PBE run on ZnTlGaO4 [R3m], Cl substituting for O (next to 1 Ga), substitution level 1/16 finished: calculated gap between filled and empty levels = 0.000 eV
PBE+D4 run on Cd4Mg2S3Se3 [P-3m1], Ag substituting for Cd (next to 3 S and 3 Se), 25% Ag (remark: doubtful) finished: density of states within about 0.4 eV of the Fermi level = 0.307 states/eV per atom
PBE+rVV10L run on PbCdTe2 [R-3m], Br substituting for Te, substitution level 1/14 (remark: doubtful: it includes the strain energy of another functional's geometry) finished: substitution energy = -1.00 eV
PBE run on La2ScAlO6 [R-3], neutral antisite Sc on the La sublattice, 30-atom supercell, elemental reference states finished: formation energy = 1.01 eV
PET-OMat-S (machine-learned potential) run on rock-salt yttrium monosulfide, neutral N interstitial, Y-rich limit, 32-atom supercell finished: formation energy = -0.49 eV
PBE run on tantalum pentoxide [Pmmn], (010) face, slab thickness = 6.5 Å finished: surface energy = 0.70 J/m²
PBEsol run on InAlPSb [P3m1], (11-20) face, slab thickness = 6.4 Å finished: mean distance to the nearest neighbour = 2.463 Å, distance between the film's outermost nuclei = 4.897 Å, shortest distance between two atoms = 2.312 Å
PBE+D3(BJ) run on Ge3Si2C [P3m1], (11-20) face, slab thickness = 7.4 Å finished: ionization potential = 4.60 eV